DFT results

When barium hafnium titanium oxide (Ba<sub>4</sub>Hf<sub>3</sub>TiO<sub>12</sub>) (#38) is calculated with SevenNet-l3i5 (machine-learned potential) (remark: without LO-TO splitting), the highest zone-center phonon frequency is 698 cm-1.
We ran DFT (r2SCAN) on B1 ZrN (remark: without LO-TO splitting) and found that its highest zone-center phonon frequency is 489 cm-1.
We ran PET-MAD-S 1.6+D3(BJ) (machine-learned potential) on Mg<sub>5</sub>ZnS<sub>4</sub>Te<sub>2</sub> (#156) (remark: without LO-TO splitting) and found that its highest zone-center phonon frequency is 405 cm-1.
We ran DFT (PBEsol) on the Fe-Co-Pd compound Fe<sub>9</sub>Co<sub>2</sub>Pd (#123) (remark: without LO-TO splitting) and found that its highest zone-center phonon frequency is 308 cm-1.
When potassium strontium antimonide (KSrSb) (#129) is calculated with DFT-LDA (remark: without LO-TO splitting), the highest zone-center phonon frequency is 147 cm-1.
We ran PET-OMat-S (machine-learned potential) on the V-Au compound VAu<sub>3</sub> (#221) (remark: without LO-TO splitting) and found that its highest zone-center phonon frequency is 162 cm-1.
When the Li-Yb-Cd compound LiYbCd (#187) is calculated with MACE-MPA-0 (machine-learned potential) (remark: without LO-TO splitting), the highest zone-center phonon frequency is 294 cm-1.
We ran PET-OMat-S (machine-learned potential) on the Nb-Mn-Co-Al compound Nb<sub>3</sub>Mn<sub>5</sub>Co<sub>3</sub>Al (#156) (remark: without LO-TO splitting) and found that its highest zone-center phonon frequency is 351 cm-1.
When calcium gallium selenide (Ca<sub>2</sub>GaSe<sub>4</sub>) (#14) is calculated with DFT (r2SCAN) (remark: without LO-TO splitting), the highest zone-center phonon frequency is 285 cm-1.
We ran AM05 on CdHg2ZnS4 (P3m1) (remark: without LO-TO splitting) and found that its highest zone-center phonon frequency is 319 cm-1.
When Cd<sub>4</sub>S<sub>3</sub>Te (#6) is calculated with Stillinger-Weber (force field) (remark: without LO-TO splitting), the highest zone-center phonon frequency is 372 cm-1.
We ran MACE-MPA-0 (machine-learned potential) on the Ta-Mo compound Ta<sub>2</sub>Mo<sub>5</sub> (#12) (remark: without LO-TO splitting) and found that its highest zone-center phonon frequency is 239 cm-1.
When the Co-Ni-Al compound Co<sub>5</sub>Ni<sub>6</sub>Al (#71) is calculated with DFT (r2SCAN) (remark: without LO-TO splitting), the highest zone-center phonon frequency is 341 cm-1.
We ran PET-OMat-S+D3(BJ) (machine-learned potential) on SbPOCl<sub>8</sub> (#62) (remark: without LO-TO splitting) and found that its highest zone-center phonon frequency is 1097 cm-1.
When TaPd (P4/mmm) is calculated with HSE12s (remark: without LO-TO splitting), the highest zone-center phonon frequency is 179 cm-1.
When Cd2Hg2SSe3 (R3m) is calculated with PET-MAD-S 1.6 (machine-learned potential) (remark: without LO-TO splitting), the highest zone-center phonon frequency is 263 cm-1.
When Hg4Cu3 (I4/mmm) is calculated with PET-MAD-S 1.6 (machine-learned potential) (remark: without LO-TO splitting), the highest zone-center phonon frequency is 184 cm-1.
We ran SevenNet-l3i5 (machine-learned potential) on the Ti-Nb-Ni compound Ti<sub>5</sub>NbNi<sub>6</sub> (#71) (remark: without LO-TO splitting) and found that its highest zone-center phonon frequency is 270 cm-1.
We ran PET-OMat-S (machine-learned potential) on AgBiS (P1) (remark: without LO-TO splitting) and found that its highest zone-center phonon frequency is 265 cm-1.
We ran EAM (force field) on TaW2Ti4Cu2 (C2/m) (remark: doubtful: it relaxed to a cell whose proportions differ from the given one's by over 8%; without LO-TO splitting) and found that its highest zone-center phonon frequency is 312 cm-1.
When C2H12Ga2N2 (P21/c) is calculated with r2SCAN+D3(BJ) (remark: without LO-TO splitting), the highest zone-center phonon frequency is 3450 cm-1.
We ran MACE-MPA-0 (machine-learned potential) on HgCu<sub>3</sub>S<sub>3</sub>Te (#156) (remark: without LO-TO splitting) and found that its highest zone-center phonon frequency is 306 cm-1.
When TaPt2Al5 (I4/mmm) is calculated with DFT (PBEsol) (remark: without LO-TO splitting), the highest zone-center phonon frequency is 353 cm-1.
When LaIrSiP (#129) is calculated with hybrid DFT (HSE06) (remark: without LO-TO splitting), the highest zone-center phonon frequency is 531 cm-1.
When AgSn2Sb3 (Cm) is calculated with MACE-MPA-0 (machine-learned potential) (remark: without LO-TO splitting), the highest zone-center phonon frequency is 171 cm-1.
When SrGa<sub>2</sub>AsPO<sub>7</sub> (#146) is calculated with SevenNet-0+D3(BJ) (machine-learned potential) (remark: without LO-TO splitting), the highest zone-center phonon frequency is 887 cm-1.
When the Sc-Nb-Mo compound Sc<sub>2</sub>NbMo<sub>3</sub> (#166) is calculated with DFT (PBEsol) (remark: without LO-TO splitting), the highest zone-center phonon frequency is 307 cm-1.
We ran PET-OMAD-S (machine-learned potential) on indium germanide (In<sub>8</sub>Ge<sub>3</sub>) (#12) (remark: doubtful: it relaxed to a cell whose proportions differ from the given one's by over 8%; without LO-TO splitting) and found that its highest zone-center phonon frequency is 122 cm-1.
When bismuth indium sulfide (BiInS<sub>3</sub>) (#160) is calculated with PET-OMat-S+D3(BJ) (machine-learned potential) (remark: without LO-TO splitting), the highest zone-center phonon frequency is 284 cm-1.
When Mg<sub>6</sub>SSe<sub>4</sub>Te (#156) is calculated with MACE-MPA-0 (machine-learned potential) (remark: without LO-TO splitting), the highest zone-center phonon frequency is 350 cm-1.
We ran PET-OMat-S (machine-learned potential) on the Mg-Ru-Ga compound MgRu<sub>4</sub>Ga<sub>3</sub> (#166) (remark: without LO-TO splitting) and found that its highest zone-center phonon frequency is 322 cm-1.
We ran r2SCAN+D3(BJ) on Ga<sub>2</sub>TeSe (#186) (-0.8% (0001) biaxial strain) (remark: without LO-TO splitting) and found that its highest zone-center phonon frequency is 303 cm-1.